First-principles data

Ca2NiSbO6 [P-1, no. 2], double counting: following, bands: r2scan, kelvin: 600, wavelength: 633 by r2SCAN+DMFT at 600 K with a U on the anions, paramagnetic, at long wavelengths -> long-wavelength refractive index from DMFT 2.53
nickel dioxide [Pa-3, no. 205], double counting: following, bands: r2scan, kelvin: 600, wavelength: 633 by r2SCAN+DMFT at 600 K with no U on the anions, paramagnetic, at long wavelengths -> long-wavelength refractive index from DMFT 1.97
Ni2O3 [R-3], double counting: following, bands: r2scan, kelvin: 600, wavelength: 633 by r2SCAN+DMFT at 600 K with no U on the anions, paramagnetic, at long wavelengths -> long-wavelength refractive index from DMFT 4.71
Nb6V3O11 [P1] by r2SCAN+DMFT at 600 K with no U on the anions, paramagnetic, at long wavelengths -> long-wavelength refractive index from DMFT 3.29
PrFeO4 [Cmc21], double counting: following, bands: pbesol, kelvin: 600, wavelength: 633 by PBEsol+DMFT at 600 K with no U on the anions, paramagnetic, at long wavelengths -> long-wavelength refractive index from DMFT 3.70
PbVO3 [P21/m], double counting: following, bands: r2scan, kelvin: 600, wavelength: 633 by r2SCAN+DMFT at 600 K with no U on the anions, paramagnetic, at long wavelengths -> long-wavelength refractive index from DMFT 2.54
iron platinum oxide (FePt3O6) [Cmmm, no. 65], double counting: following, bands: pbesol, kelvin: 600, wavelength: 633 by PBEsol+DMFT at 600 K with no U on the anions, paramagnetic, at long wavelengths -> long-wavelength refractive index from DMFT 3.69
Fe2Pt2O7 [P-1], double counting: following, bands: pbesol, kelvin: 600, wavelength: 633 by PBEsol+DMFT at 600 K with no U on the anions, paramagnetic, at long wavelengths -> long-wavelength refractive index from DMFT 3.00